Calculated properties

Q: What does r2SCAN give for Si at the (20-21)[1-210] symmetric tilt grain boundary in hcp Ru (substituting for Ru 1.3 Å from the boundary plane, one solute atom per 0.72 nm²) (remark: this method missed its lab check)?
A: The impurity segregation energy with respect to the substitutional position in bulk Ru (negative = attractive) is -0.38 eV.

Q: What does r2SCAN give for Co at the coincidence boundary between Ru (0001) and TiN (001) (substituting on the most open Ru site, one solute atom per 1.01 nm², matched at 16:11 surface cells, rotated by 4.3°, TiN strained by 3.1% and -0.2%) (remark: not checked against measurements; an idealized interface, with no sites tried inside the TiN)?
A: The impurity segregation energy with respect to the substitutional position in bulk Ru (negative = attractive) is -0.07 eV.

Q: What does PBEsol give for the Ru(0001)/β-Si3N4(0001) CSL heterointerface containing Al (one solute atom per 1.58 nm², matched at 25:3 surface cells, rotated by 30°, Si3N4 strained by 2.6% and 2.6%) (remark: not checked against measurements; an idealized interface, with no sites tried inside the Si3N4)?
A: The minimum segregation energy over all sites, relative to a substitutional site in bulk Ru (negative if bound) is -0.93 eV.